First-principles data

DFT-HSE06 run on Al₃InAs₄ [P4̄3m, #215], Au_Al defect, ordered alloy (remark: a lower state may be missing) finished: highest stable charge = 1 e
DD-RSH-CAM run on Ge₄SeS₃ [P1̄, #2], O_S defect, ordered alloy, Wyckoff position 2i, coordinated by 3 Ge at an average distance of 2.43 Å (remark: a charge may not be stable; a further charge may be stable) finished: highest stable charge = 0.00 e, lowest stable charge = -2 e
DD-RSH-CAM run on cubic La2O3 [Ia-3], In on La's site, on the 8a site with 6 O neighbours at a mean 2.45 Å (remark: the carriers may be the host's own; a charge may not be stable) finished: highest stable charge = 2 e
r2SCAN+rVV10 with HSE06 band edges run on AlIn₃As₄ [P4̄3m, #215], Ag_Al defect, ordered alloy finished: highest stable charge = 0.00 e, lowest stable charge = -2 e